Simulation summary

Crystal & Case & Theory & Remark & Result \\
\hline
NH adsorbed on Sc/Si-terminated ScSi(010) (axes c < a < b) & - & optB88-vdW//rev-vdW-DF2 & the same calculation in rev-vdW-DF2 missed its lab check; the program warned about an electronic state & reaction energy of formation from gaseous NH$_3$ and gaseous H$_2$ -0.54 eV \\
an O vacancy in amorphous In-Ga oxide (In:Ga = 1:5) & mean over sites, Fermi level at the conduction band minimum, against ½O2 & HSE06 & a learned potential made the glass; not checked against measurements & ΔE$_f$ (charge +2) 4.25 eV; ΔE$_f$ (charge 0) 3.86 eV \\
CH$_2$CHCHC adsorbed on the silicon-terminated (021) face of the C49 polymorph of TiSi$_2$ (a axis shortest, b axis longest) & - & optB88-vdW//rev-vdW-DF2 & the same calculation in rev-vdW-DF2 missed its lab check & reaction energy of formation from gaseous CH$_4$ and gaseous H$_2$ 3.84 eV \\
H adatom on Mo(110) already carrying 8.0 Cl atoms/nm² & supercell area of 1.12 nm² & optB88-vdW//rev-vdW-DF2 & the same calculation in rev-vdW-DF2 missed its lab check on clean surfaces & formation energy relative to H$_2$(g) -0.42 eV; change in E$_{ads}$ with respect to the pristine surface (positive = less strongly bound) 0.25 eV \\
single F-for-O substitution in an amorphous oxide with cation composition In:Ga:Zn = 3:1:2 & O position with first-shell Zn at 1.93, 1.94 Å and In at 2.05 Å in the undefected host, E$_F$ at the CB minimum, (1/2)F$_2$ and (1/2)O$_2$ as energy references & HSE06 & a learned potential made the glass; not checked against measurements; one site in one model; in a larger cell the conduction band may take its electrons & ΔE$_f$ (charge -1) 0.82 eV \\
peroxide defect formed by hole self-trapping (charge state +2) in a-InGaZnO$_4$ (cooling rate 3 K/ps) & on atoms at most a few Å from an O site at the VB maximum, starting bond distances to Ga/Zn/Zn = 1.80/1.91/1.98 Å, E$_C$ − E$_F$ = 0, ref. perfect film & HSE06 & a learned potential made the glass; not checked against measurements, and a related check on crystals missed; one site in one model & ΔE$_f$ (charge +2) 3.75 eV \\
CH adsorbed on Ir(111) precovered with 5.8 I per nm² & 1.03 nm² cell & rev-vdW-DF2 & this method missed its lab check on clean surfaces & reaction energy of formation from gaseous CH$_4$ and gaseous H$_2$ 0.92 eV; change in E$_{ads}$ with respect to the pristine surface (positive = less strongly bound) 0.51 eV \\
W(110) with adsorbed SiClCH3 & - & r²SCAN+rVV10//rev-vdW-DF2 & the same calculation in rev-vdW-DF2 missed its lab check; some starts fell apart, so it may be short-lived & reaction energy of formation from gaseous CH$_4$, SiH$_4$, HCl and H$_2$ -2.13 eV \\
cyclo[CCHCHCHCH] adsorbed on Mo/Si-terminated tetragonal MoSi2(110) & - & optB88-vdW//rev-vdW-DF2 & the same calculation in rev-vdW-DF2 missed its lab check & reaction energy of formation from gaseous CH$_4$ and gaseous H$_2$ 5.10 eV \\
Al(CH$_3$)$_3$Cl/Ru(0001) & - & rev-vdW-DF2 & this method missed its lab check; a bond is so stretched that an adsorbate may be little more than its pieces; some starts fell apart, so it may be short-lived & formation energy referenced to solid Al and gas-phase CH$_4$, HCl and H$_2$ -1.87 eV \\
interstitial chlorine in amorphous gallium zinc oxide (Ga:Zn = 1:1) & three-coordinate chloride site when q = -1, r(Zn–Cl) = 2.39, 2.46 and 2.75 Å, E$_C$ − E$_F$ = 0, ½Cl$_2$ reference state & HISS & a learned potential made the glass; not checked against measurements; one site in one model & ΔE$_f$ (charge -1) -1.19 eV \\
interstitial C near SiO$_2$ on the (0001) and (000-1) faces of 4H-SiC & 1.0 Å into the amorphous SiO2 from interface 1, the Si face, (0001), of 4H-SiC against SiO2, bonded to 1 H + 1 O + 1 Si at charge +2, bonded to 1 O + 3 Si at charge -2, Fermi level at the VBM of 4H-SiC, against graphite & HSE06 & one site in one model; includes a wider rearrangement of the stack; not checked against measurements & ΔE$_f$, charge state -1 7.25 eV \\
NH2 adsorbed on Rh(111) precovered with 1.9 (Cp) per nm² & 1.57 nm² cell & rev-vdW-DF2 & this method missed its lab check on clean surfaces & reaction energy of formation from gaseous NH$_3$ and gaseous H$_2$ -0.32 eV \\
nitrogen vacancy near the Al$_2$O$_3$/GaN(0001) interface & 0.9 Å into the GaN from interface 2, the N face, (000-1), of GaN against Al2O3, at a site bonded to 1 Al + 3 Ga, Fermi level at the VBM of GaN, against N2 molecules & HISS & one site in one model; not converged with the cell's size; not checked against measurements & ΔE$_f$, charge state +3 -2.29 eV \\
single Cl-for-O substitution in an amorphous oxide with cation composition In:Ga:Zn = 1:3:2 & O site with Ga–O = 1.89 Å and Zn–O = 1.99, 1.99, 2.00 Å before defect formation, E$_F$ = E$_{CBM}$, chemical potentials from ½Cl$_2$ and ½O$_2$ & DD-PBE0 & a learned potential made the glass; not checked against measurements; one site in one model; includes a lasting rearrangement of the glass & ΔE$_f$ (charge +1) 2.54 eV \\
nitrogen substituting for oxygen in amorphous indium gallium oxide with In:Ga = 1:2 & site mean, E$_F$ set to the CBM, μ values = ½E(N$_2$) and ½E(O$_2$) & DD-PBE0 & a learned potential made the glass; not checked against measurements, and a related check on crystals missed & ΔE$_f$ (charge +1) 6.14 eV; ΔE$_f$ (charge -1) 3.16 eV \\
oxygen vacancy (V_O) close to the interface between amorphous Al$_2$O$_3$ and amorphous InGaZnO$_4$ & layer: amorphous InGaZnO$_4$, distance from interface 2: 2.5 Å, bonded atoms: 1 Ga + 2 In + 1 Zn, Fermi level: VBM of a-InGaZnO$_4$, reference: O$_2$ molecules & HISS & one site in one model; a nearby site is lower; a lower state of another sort isn't counted; a lower structure may be missing; not checked against measurements & ΔE$_f$, charge state +2 -1.95 eV \\
adsorbed SiF$_2$CH$_3$ on Si-terminated tetragonal WSi$_2$(112) & - & RPBE//rev-vdW-DF2 & the same calculation in rev-vdW-DF2 missed its lab check & reaction energy of formation from gaseous CH$_4$, SiH$_4$, HF and H$_2$ -2.50 eV \\
CH$_3$NH/Co(0001) & - & optB88-vdW//rev-vdW-DF2 & the same calculation in rev-vdW-DF2 missed its lab check & formation energy w.r.t. CH$_4$(g) + NH$_3$(g) + H$_2$(g) 0.43 eV \\
CH$_2$NH$_2$* on N/Ti-terminated TiN(100) & - & r²SCAN+rVV10//rev-vdW-DF2 & the same calculation in rev-vdW-DF2 missed its lab check & formation energy w.r.t. CH$_4$(g) + NH$_3$(g) + H$_2$(g) 0.81 eV \\
interstitial H near the a-HfO$_2$/a-InGa$_3$Zn$_2$O$_8$ interface & z = 3.4 Å into a-HfO$_2$ (z = 0 at interface 2), nearest bonded atoms 1 O at q = +1 and 2 Hf at q = -1, ε$_F$ = ε$_{VBM}$ of a-InGa$_3$Zn$_2$O$_8$, μ set by molecular H$_2$ & HSE06 & one site in one model; not checked against measurements & ΔE$_f$, charge state +1 -2.85 eV; ΔE$_f$, charge state 0 2.43 eV; ΔE$_f$, charge state -1 4.46 eV \\
CH3CCH2 adsorbed on Al-terminated Al3Ti(110) & - & optB88-vdW//rev-vdW-DF2 & the same calculation in rev-vdW-DF2 missed its lab check & reaction energy of formation from gaseous CH$_4$ and gaseous H$_2$ 2.78 eV \\
CH$_2$N* on Al-terminated Al$_3$Ta(110) & - & r²SCAN+rVV10//rev-vdW-DF2 & the same calculation in rev-vdW-DF2 missed its lab check & formation energy w.r.t. CH$_4$(g) + NH$_3$(g) + H$_2$(g) 1.18 eV \\
CCCCC adsorption on Ni-terminated δ-Ni$_2$Si(100), axes ordered b < a < c & - & RPBE//rev-vdW-DF2 & the same calculation in rev-vdW-DF2 missed its lab check & reaction energy of formation from gaseous CH$_4$ and gaseous H$_2$ 11.07 eV \\